DFT results

Ca4GeS5 (I4, no. 79) | MS1 (remark: doubtful: the cell isn't fully relaxed) | mean electron mass: 0.47 m_e
LaZrNi2Ge2 (P-3m1, no. 164) | HSE06 | calculated band gap: 0.00 eV
HgZn3Se4 (P-43m, no. 215) | Stillinger-Weber (force field) | lowest optical phonon at the zone centre (negative if imaginary): 81.51 cm⁻¹
CaB2SiO6 (R-3), +2% biaxial strain in the (11-20) plane | RS-DDH | calculated smallest direct gap: 9.484 eV